Computed values

Crystal	Space group	Case	Functional	Remark	Isotropic ²⁷Al hyperfine coupling a [MHz]	Axial ²⁷Al hyperfine coupling b (A∥ = a + 2b) [MHz]
wurtzite AlN	P63mc	C on N's site next to S on N's site, charge +1, spin 1/2, about Cs symmetry, nucleus: Al with 4 N at 1.88 to 1.90 Å, 4.76 Å from the atom with the most spin, mean of 2 alike	DD-PBE0 on HSE06 geometries	the isotropic part lacks core polarization	3.86	1.03